Computed values

DFT (LDA) gives polar orthorhombic (Pca21) ZrO2 with Y on 3.12% of the cation sites and Ta on 3.12% of the cation sites (stress-free, one quasi-random Zr30YTaO64 cell, single domain, axis 1 the long one and 3 along the polarization as counted from fluorite) (remark: not checked against measurements) a piezoelectric coefficient d$_{33}$ of -3.6 pm/V, a piezoelectric coefficient d$_{31}$ of -0.9 pm/V, a piezoelectric coefficient d$_{32}$ of -2.8 pm/V, a piezoelectric coefficient d$_{15}$ of -2.0 pm/V, a piezoelectric coefficient d$_{24}$ of 9.1 pm/V and an effective d33,f of a film clamped by its substrate, along c of -4.87 pm/V.
DFT-PBEsol predicts that polar orthorhombic (Pca21) HfO$_2$ with Mn on 3.12% of the cation sites and compensating vacancies on 1.56% of the O sites (no applied stress, random alloy modelled by one Hf$_{31}$MnO$_{63}$ SQS, single-domain, axis convention: 1 the longest axis, 3 parallel to P on the fluorite-referenced branch) (remark: not checked against measurements) has a piezoelectric coefficient d$_{33}$ of -1.7 pm/V, a piezoelectric coefficient d$_{31}$ of -2.5 pm/V, a piezoelectric coefficient d$_{32}$ of -2.1 pm/V, a piezoelectric coefficient d$_{15}$ of -2.6 pm/V, a piezoelectric coefficient d$_{24}$ of 7.6 pm/V and an effective d33,f of a film clamped by its substrate, along c of -3.22 pm/V.
DFT (r2SCAN) gives wurtzite Al$_{0.75}$Sc$_{0.25}$N carrying Hf on the cation sublattice at 2.08% site occupancy and C on the anion sublattice at 2.08% site occupancy (single-domain, fully relaxed Al$_{35}$Sc$_{12}$HfCN$_{47}$ supercell, one special quasi-random structure) (remark: the same calculation in r2SCAN+rVV10 missed its lab check) a piezoelectric coefficient d$_{33}$ of 16.1 pm/V, a piezoelectric coefficient d$_{31}$ of -5.8 pm/V, a piezoelectric coefficient d$_{15}$ of -2.3 pm/V and an effective d33,f of a film clamped by its substrate, along c of 9.85 pm/V.
DFT (LDA) gives wurtzite GaN with Sc on 50% of the cation sites, with the dopants confined to every second basal plane (stress-free, Ga24Sc24N48 cell, single domain) (remark: the same calculation in r2SCAN+rVV10 missed its lab check) a piezoelectric coefficient d$_{33}$ of 17.4 pm/V, a piezoelectric coefficient d$_{31}$ of -6.6 pm/V, a piezoelectric coefficient d$_{15}$ of -5.7 pm/V and an effective d33,f of a film clamped by its substrate, along c of 8.83 pm/V.
DFT (r2SCAN) predicts that yttrium-doped wurtzite Al$_{0.75}$Sc$_{0.25}$N (12.5% of cation sites) (single-domain, fully relaxed Al$_{30}$Sc$_{12}$Y$_6$N$_{48}$ supercell, one special quasi-random structure) (remark: the same calculation in r2SCAN+rVV10 missed its lab check) has a piezoelectric coefficient d$_{33}$ of 22.5 pm/V, a piezoelectric coefficient d$_{31}$ of -8.5 pm/V, a piezoelectric coefficient d$_{15}$ of -2.8 pm/V and an effective d33,f of a film clamped by its substrate, along c of 12.11 pm/V.
DFT-PBEsol predicts that Sc-doped wurtzite AlN with Sc on 25% of cation sites, confined to alternate (0001) planes (Al$_{36}$Sc$_{12}$N$_{48}$ supercell, cell relaxed to zero stress, no domain walls) has a piezoelectric coefficient d$_{33}$ of 13.3 pm/V, a piezoelectric coefficient d$_{31}$ of -5.2 pm/V, a piezoelectric coefficient d$_{15}$ of -3.5 pm/V and an effective d33,f of a film clamped by its substrate, along c of 8.04 pm/V.
r2SCAN+rVV10 predicts that wurtzite AlN carrying Be on the cation sublattice at 4.17% site occupancy and O on the anion sublattice at 4.17% site occupancy (single-domain, fully relaxed Al$_{46}$Be$_2$N$_{46}$O$_2$ supercell, one special quasi-random structure) (remark: this method missed its lab check) has a piezoelectric coefficient d$_{33}$ of 5.2 pm/V, a piezoelectric coefficient d$_{31}$ of -2.0 pm/V, a piezoelectric coefficient d$_{15}$ of -2.3 pm/V and an effective d33,f of a film clamped by its substrate, along c of 4.04 pm/V.
r2SCAN+rVV10 gives antimony-doped wurtzite AlN (8.33% of cation sites) (single-domain, fully relaxed Al$_{44}$Sb$_4$N$_{48}$ supercell, one special quasi-random structure) (remark: this method missed its lab check) a piezoelectric coefficient d$_{33}$ of 3.3 pm/V, a piezoelectric coefficient d$_{31}$ of -1.7 pm/V, a piezoelectric coefficient d$_{15}$ of -1.2 pm/V and an effective d33,f of a film clamped by its substrate, along c of 2.32 pm/V.
hybrid DFT (HSE06) predicts that wurtzite AlN with Ti on 2.08% of the cation sites and C on 2.08% of the anion sites (stress-free, one quasi-random Al47TiCN47 cell, single domain) (remark: the same calculation in r2SCAN+rVV10 missed its lab check) has a piezoelectric coefficient d$_{33}$ of 5.5 pm/V, a piezoelectric coefficient d$_{31}$ of -2.2 pm/V, a piezoelectric coefficient d$_{15}$ of -2.5 pm/V and an effective d33,f of a film clamped by its substrate, along c of 4.20 pm/V.
r2SCAN+rVV10 gives polar orthorhombic (Pca21) HfO$_2$ with In on 12.5% of the cation sites and Ta on 12.5% of the cation sites (no applied stress, random alloy modelled by one Hf$_{24}$In$_4$Ta$_4$O$_{64}$ SQS, single-domain, axis convention: 1 the longest axis, 3 parallel to P on the fluorite-referenced branch) (remark: not checked against measurements) a piezoelectric coefficient d$_{33}$ of -2.2 pm/V, a piezoelectric coefficient d$_{31}$ of -4.9 pm/V, a piezoelectric coefficient d$_{32}$ of -1.3 pm/V, a piezoelectric coefficient d$_{15}$ of -3.6 pm/V, a piezoelectric coefficient d$_{24}$ of 6.5 pm/V and an effective d33,f of a film clamped by its substrate, along c of -3.96 pm/V.
DFT (r2SCAN) predicts that wurtzite GaN with Er on 25% of the cation sites (stress-free, one quasi-random Ga36Er12N48 cell, single domain) (remark: the same calculation in r2SCAN+rVV10 missed its lab check) has a piezoelectric coefficient d$_{33}$ of 9.8 pm/V, a piezoelectric coefficient d$_{31}$ of -4.3 pm/V, a piezoelectric coefficient d$_{15}$ of -4.1 pm/V and an effective d33,f of a film clamped by its substrate, along c of 5.93 pm/V.
DFT (r2SCAN) predicts that dysprosium-doped wurtzite GaN (4.17% of cation sites) (single-domain, fully relaxed Ga$_{46}$Dy$_2$N$_{48}$ supercell, one special quasi-random structure) (remark: the same calculation in r2SCAN+rVV10 missed its lab check) has a piezoelectric coefficient d$_{33}$ of 3.1 pm/V, a piezoelectric coefficient d$_{31}$ of -1.6 pm/V, a piezoelectric coefficient d$_{15}$ of -3.2 pm/V and an effective d33,f of a film clamped by its substrate, along c of 2.24 pm/V.
hybrid DFT (HSE06) predicts that polar orthorhombic (Pca21) Hf$_{0.5}$Zr$_{0.5}$O$_2$ with Y on 18.8% of the cation sites and compensating vacancies on 4.69% of the O sites (no applied stress, random alloy modelled by one Hf$_{13}$Zr$_{13}$Y$_6$O$_{61}$ SQS, single-domain, axis convention: 1 the longest axis, 3 parallel to P on the fluorite-referenced branch) (remark: not checked against measurements; the polar phase is strongly distorted; a more distorted form of the stress-free polar phase is lower; functionals disagree widely) has a piezoelectric coefficient d$_{33}$ of -0.8 pm/V and an effective d33,f of a film clamped by its substrate, along c of -1.34 pm/V.
DFT-PBEsol predicts that scandium-doped wurtzite GaN (37.5% of cation sites) (single-domain, fully relaxed Ga$_{30}$Sc$_{18}$N$_{48}$ supercell, one special quasi-random structure) (remark: the same calculation in r2SCAN+rVV10 missed its lab check) has a piezoelectric coefficient d$_{33}$ of 16.4 pm/V, a piezoelectric coefficient d$_{31}$ of -6.4 pm/V, a piezoelectric coefficient d$_{15}$ of -3.5 pm/V and an effective d33,f of a film clamped by its substrate, along c of 8.80 pm/V.
DFT (LDA) gives silicon-doped wurtzite Al$_{0.67}$Sc$_{0.33}$N (12.5% of the cation sites) with 4.17% compensating cation vacancies (single-domain, fully relaxed Al$_{24}$Sc$_{16}$Si$_6$N$_{48}$ supercell, one special quasi-random structure) (remark: the same calculation in r2SCAN+rVV10 missed its lab check) a piezoelectric coefficient d$_{33}$ of 20.4 pm/V, a piezoelectric coefficient d$_{31}$ of -7.2 pm/V, a piezoelectric coefficient d$_{15}$ of -3.3 pm/V and an effective d33,f of a film clamped by its substrate, along c of 11.77 pm/V.
DFT (r2SCAN) gives wurtzite GaN co-doped with Zn (25% of cation sites) and Zr (25% of cation sites) (single-domain, fully relaxed Ga$_{24}$Zn$_{12}$Zr$_{12}$N$_{48}$ supercell, one special quasi-random structure) (remark: the same calculation in r2SCAN+rVV10 missed its lab check) a piezoelectric coefficient d$_{33}$ of 21.9 pm/V, a piezoelectric coefficient d$_{31}$ of -7.9 pm/V, a piezoelectric coefficient d$_{15}$ of -3.6 pm/V and an effective d33,f of a film clamped by its substrate, along c of 12.88 pm/V.